With PBEsol, we obtain for GaBPSb [P3m1] (under an applied pressure of 1.5 GPa) a ΔV/V_0 of -1.570 %. Calculations on InScN2 [P4/mmm] (under an applied pressure of 3 GPa) with PBEsol yield a ΔV/V_0 of -1.474 %. Calculations on AlGaP2 [P3m1] (under an applied pressure of 4 GPa) with PBEsol yield a ΔV/V_0 of -4.170 %. Calculations on β-Sn [I41/amd] (at 3 GPa) with PBEsol yield a ΔV/V_0 of -4.655 %. Calculations on B2AsSb [R3m] (under an applied pressure of 4 GPa) with PBEsol yield a ΔV/V_0 of -3.092 %. With PBEsol, we obtain for hexagonal molybdenum monophosphide (under an applied pressure of 4 GPa) a ΔV/V_0 of -1.640 %.